Computed values

Formula	Space group	Method	Calculated band gap [eV]
rubidium auride	Cmcm	hybrid DFT (HSE06)	0.30